DFT results

Within TASK, H_i near the amorphous-SiO₂/β-Ga₂O₃(010) heterointerface (host a-SiO₂, depth from interface 2: 0.6 Å, bonded neighbors: 1 O at q = +1, 1 Ga at q = -1) (remark: one site in one model; the same calculation in HSE06 missed its lab check) is found to have an effective correlation energy U_eff at charge state 0 of -4.29 eV.
The reaction Al* + 3 F* + 2 SiBr4(g) → Al vacancy + AlFBr2(g) + 2 SiFBr3(g) at a top Al atom (originally bonded to 5 F) on α-AlF₃ (112̄0) surface (cell area 1.39 nm²) was studied in rev-vdW-DF2//r2SCAN+rVV10 (remark: r2SCAN+rVV10 missed its lab check on which materials etch), where its overall reaction energy per removed atom equals 3.05 eV.